Simulation summary

Al3Ni3Zr2Y (space group Imm2) (ε_biax = -2.4% in the (001) plane) was studied in GGA-PBE, where its density of electronic states g(E) within roughly 0.4 eV on either side of the Fermi level equals 0.565 states/eV per atom and its avg. in-plane stress (+ = tension) equals -5.327 GPa.
As measured, unstrained CrN (phase not stated) has an ordered moment of 2.4 μB (for Cr, 77 K). Within GGA-PBE, chromium nitride (space group I4/mmm) (-1.6% uniaxial deformation along [110]) is found to have a density of electronic states g(E) within roughly 0.4 eV on either side of the Fermi level of 0.522 states/eV per atom, a largest single-site spin moment (m_max) of 2.320 μB, a strain-induced change in total energy of 4.146 meV atom⁻¹ and a uniaxial normal stress (compression negative) of -9.052 GPa.
Ti4GeSi7 (space group C2) (strained +2.4% in shear between [001] and [010]) was studied in r²SCAN, where its density of electronic states g(E) within roughly 0.4 eV on either side of the Fermi level equals 0.338 states/eV per atom, its strain-induced change in total energy equals 1.843 meV atom⁻¹ and its tangential stress equals 1.773 GPa.
CoVSi (space group Pnma) (strained +3.38% in shear between [001] and [010]) was studied in DFT-LDA, where its density of electronic states g(E) within roughly 0.4 eV on either side of the Fermi level equals 0.760 states/eV per atom.
MnRu2Al (space group I4/mmm) (on the lattice of MnFe2Al) was studied in GGA-PBEsol, where its density of electronic states g(E) within roughly 0.4 eV on either side of the Fermi level equals 0.316 states/eV per atom and its largest single-site spin moment (m_max) equals 2.084 μB.
Within DFT-LDA, ZrHf3Se3STe4 (space group Cm) (+0.8% uniaxial deformation along [010]) is found to have a density of electronic states g(E) within roughly 0.4 eV on either side of the Fermi level of 0.232 states/eV per atom.
Within PBE+D3, GaIn3N2As2 (space group P-4m2) (ε_biax = +1% in the (100) plane) is found to have a density of electronic states g(E) within roughly 0.4 eV on either side of the Fermi level of 0.179 states/eV per atom.
Within GGA-PBE, CdAl13Co2 (space group Amm2) is found to have a density of electronic states g(E) within roughly 0.4 eV on either side of the Fermi level of 0.505 states/eV per atom.
Within GGA-PBEsol, Ti6C5 (space group C2/m) is found to have a density of electronic states g(E) within roughly 0.4 eV on either side of the Fermi level of 0.301 states/eV per atom.
Ni11Ge2Se4 (space group P4mm) (ε_biax = +1.2% in the (001) plane) was studied in rev-vdW-DF2, where its density of electronic states g(E) within roughly 0.4 eV on either side of the Fermi level equals 0.709 states/eV per atom, its strain-induced change in total energy equals 2.208 meV atom⁻¹ and its avg. in-plane stress (+ = tension) equals 1.919 GPa.
Within MS2, ReW2O9 (space group Cmmm) is found to have a density of electronic states g(E) within roughly 0.4 eV on either side of the Fermi level of 0.136 states/eV per atom.
Within r²SCAN, NbZrN2 (space group R-3m) is found to have a density of electronic states g(E) within roughly 0.4 eV on either side of the Fermi level of 0.380 states/eV per atom.
InB7P8 (space group Pmm2) (at 6 GPa) was studied in DFT-LDA, where its density of electronic states g(E) within roughly 0.4 eV on either side of the Fermi level equals 0.096 states/eV per atom.
Within PBE+D3(BJ), AsP2 (space group P21/m) is found to have a density of electronic states g(E) within roughly 0.4 eV on either side of the Fermi level of 0.328 states/eV per atom.
Within optB86b-vdW, V3PdHg8 (space group P4/mmm) (on the lattice of V3PdZn8) (remark: doubtful: the average over energy may be far from the value at the Fermi level itself, and can even change the other way) is found to have a density of electronic states g(E) within roughly 0.4 eV on either side of the Fermi level of 0.719 states/eV per atom.
CrW3O12 (space group Pmmm) was studied in r²SCAN, where its density of electronic states g(E) within roughly 0.4 eV on either side of the Fermi level equals 0.338 states/eV per atom.
PbGe5C2 (space group P3m1) (at 0.5 GPa) was studied in revPBE, where its density of electronic states g(E) within roughly 0.4 eV on either side of the Fermi level equals 0.184 states/eV per atom.
gallium bismuthide (space group P4/nmm) was studied in GGA-PBE, where its density of electronic states g(E) within roughly 0.4 eV on either side of the Fermi level equals 0.337 states/eV per atom.
Within GGA-PBEsol, PbSi5Ge6 (space group P3m1) (remark: doubtful) is found to have a density of electronic states g(E) within roughly 0.4 eV on either side of the Fermi level of 0.113 states/eV per atom.
Within r²SCAN+rVV10, W3NbS8 (space group Pmm2) (-1.2% uniaxial deformation along [001]) is found to have a density of electronic states g(E) within roughly 0.4 eV on either side of the Fermi level of 0.219 states/eV per atom.
MoW2N3 (space group Imm2) was studied in GGA-PBEsol, where its density of electronic states g(E) within roughly 0.4 eV on either side of the Fermi level equals 0.521 states/eV per atom.
Ni6HfGe3Si3 (space group P-6m2) (ε_biax = -2.25% in the (0001) plane) was studied in PW91, where its density of electronic states g(E) within roughly 0.4 eV on either side of the Fermi level equals 0.570 states/eV per atom.
Cd2Co (space group Fddd) was studied in GGA-PBE, where its density of electronic states g(E) within roughly 0.4 eV on either side of the Fermi level equals 0.631 states/eV per atom, its spin polarisation of the electronic states near the Fermi level equals -38.46 % and its largest single-site spin moment (m_max) equals 1.206 μB.
HgNiF3 (space group Pm-3m) (FM spin arrangement) was studied in GGA-PBEsol (remark: doubtful), where its density of electronic states g(E) within roughly 0.4 eV on either side of the Fermi level equals 0.571 states/eV per atom.
Within optB88-vdW, NbWS3Te (space group Pm) (+1% biaxial strain in the (001) plane) (remark: doubtful) is found to have a density of electronic states g(E) within roughly 0.4 eV on either side of the Fermi level of 0.475 states/eV per atom.
Within WC, Al2RhRu (space group P2/m) is found to have a density of electronic states g(E) within roughly 0.4 eV on either side of the Fermi level of 0.362 states/eV per atom.
Within r²SCAN+rVV10, GeBiGa3Te7 (space group P3m1) is found to have a density of electronic states g(E) within roughly 0.4 eV on either side of the Fermi level of 0.361 states/eV per atom.
Sn3Sb4 (space group I-43d) (at 3 GPa) was studied in GGA-PBEsol, where its density of electronic states g(E) within roughly 0.4 eV on either side of the Fermi level equals 0.583 states/eV per atom and its ΔH relative to P63/m equals 8.160 meV atom⁻¹.
Nb2HfPb3O9 (space group Cmmm) (ε_biax = +2.4% in the (001) plane) was studied in LAK, where its density of electronic states g(E) within roughly 0.4 eV on either side of the Fermi level equals 0.313 states/eV per atom.
Within r²SCAN, SnHgEu4S6 (space group P-3m1) is found to have a density of electronic states g(E) within roughly 0.4 eV on either side of the Fermi level of 0.841 states/eV per atom, a spin polarisation of the electronic states near the Fermi level of 74.85 % and a largest single-site spin moment (m_max) of 6.764 μB.
Within GGA-PBE, Hf2Ti3TaN6 (space group Cm) is found to have a density of electronic states g(E) within roughly 0.4 eV on either side of the Fermi level of 0.371 states/eV per atom.
Within GGA-PBEsol, Mg2LiO4 (space group Imma) is found to have a density of electronic states g(E) within roughly 0.4 eV on either side of the Fermi level of 0.633 states/eV per atom.